Ca3InO4 [Pm-3m] by r²SCAN -> shear modulus 63 GPa, Young's modulus 161 GPa
Hg1 S2 Tl2 [Pnnm, #58] by a learned potential, harmonic, on a structure that the potential relaxed and DFT didn't -> lowest optical phonon at Γ (negative if imaginary) by a learned potential 13 cm⁻¹, highest phonon at Γ without the LO shift by a learned potential 357 cm⁻¹, lowest phonon among the waves that double the cell (negative if imaginary) by a learned potential 9 cm⁻¹, most imaginary phonon (negative, or 0 if there is none) by a learned potential 0 cm⁻¹, top of the phonon spectrum by a learned potential 377 cm⁻¹, mean phonon frequency by a learned potential 121 cm⁻¹